We ran a photodiode's simulation (drift-diffusion, with HSE06's gap and AMSET on r2SCAN's bands) on 2H-CuAlO2 (P63/mmc) and found that its quantum efficiency at 470 nm is 0.00 %.